Calculated properties

La2NiO4 (I4/mmm), +1.5% uniaxial strain along [001]
functional: PBEsol+DMFT
remark: not the ground state
largest lasting moment of a d shell in the paramagnet: 1.824 μB
largest instantaneous moment of a d shell: 1.879 μB

SrPtZn4 (No. 187)
functional: TM
formation energy: -0.3 eV per atom

SnReS4 (No. 10)
functional: r²SCAN
computed band gap: 0.0 eV

Pb2HfTiO6 (No. 123)
functional: DD-r2SCANH
computed band gap: 3.0 eV

LaBi3Mo4N12 (C2)
functional: B3PW91
computed smallest direct gap: 2.295 eV

Al6N5As (No. 146)
functional: r2SCAN0
volume: 12 Å³ per atom

PbSn2Se2Te (Cmc21)
functional: PET-OMat-S (machine-learned potential)
shear modulus (Hill average): 12.00 GPa
Young's modulus (Hill average): 30.99 GPa
Poisson's ratio (Hill average): 0.292
longitudinal speed of sound in a polycrystal: 2.533 km/s
transverse speed of sound in a polycrystal: 1.374 km/s
elastic Debye temperature: 144.1 K

Na2Ga2GeSn (No. 187)
functional: PBEsol
formation energy: -0.1 eV per atom

LaF3 (No. 194)
functional: HSE06
onset of strong absorption (10 per μm): 9.992 eV
reflectance at 589 nm: 5.536 %
refractive index at 589 nm: 1.615
extinction coefficient at 589 nm: 0.000
refractive index at 193 nm: 1.713
extinction coefficient at 193 nm: 0.000
measured: LaF3 (P-3c1): refractive index = 1.6 (single crystal, at 550 nm, birefringent)

Cu5Pd (No. 123)
functional: r2SCAN+rVV10
density of states within about 0.2 eV of the Fermi level: 0.327 states/eV per atom

Cs4CrSnBr12 (No. 166)
functional: PBEsol
volume: 34 Å³ per atom

TiV2N (No. 129)
functional: r²SCAN
bulk modulus: 227 GPa

MgSnSi2O6 (R-3), R3 order with 25% unlike pairs
functional: rev-vdW-DF2
volume: 11 Å³ per atom

Zr6CO2 (No. 162)
functional: PBEsol
elastic constant C33: 288.0 GPa
elastic constant C44: 59.77 GPa
Poisson's ratio (Hill average): 0.319
longitudinal speed of sound in a polycrystal: 6.192 km/s
transverse speed of sound in a polycrystal: 3.193 km/s
elastic Debye temperature: 424.3 K

Mn4N (No. 221), uniaxially strained by -1.6% along [111]
functional: PBEsol
remark: doubtful
density of states within about 0.2 eV of the Fermi level: 0.951 states/eV per atom
spin polarisation near the Fermi level: 59.12 %
largest spin moment on one atom: 3.018 μB
energy relative to the unstrained cell: 2.971 meV/atom
uniaxial stress, positive in tension: -5.885 GPa
measured: unstrained Mn4N (Pm-3m): ordered moment = 3.7 μB (for Mn, 300 K, corner Mn site, neutron diffraction)

Zr3In2 (No. 166)
functional: PET-OMat-S (machine-learned potential)
remark: without LO-TO splitting
highest zone-center phonon frequency: 177 cm⁻¹